Crystal & Space group & Case & experimental value & Theory & Remark & top zone-centre optical mode [cm⁻¹] \\
\hline
GaS & P-6m2 & on the lattice of GaSe & unstrained GaS (β, P63/mmc): highest zone-centre phonon = 357.6 cm⁻¹ (298 K, A1g mode, Raman) & PBE+D3(BJ) & without LO-TO splitting & 332 \\
cubic Au$_{4}$PF & P-43m & - & - & PET-MAD-S 1.6 (machine-learned potential) & without LO-TO splitting & 444 \\
tetragonal Li$_{3}$AlN$_{2}$ (lithium aluminum nitride) & I4$_{1}$/amd & - & - & PET-OMat-S+D3(BJ) (machine-learned potential) & without LO-TO splitting & 1004 \\
cubic CoTi & Pm-3m & biaxial ε$_{∥}$ = -3%, (001) plane & - & MEAM (force field) & not the ground state; without LO-TO splitting & 313 \\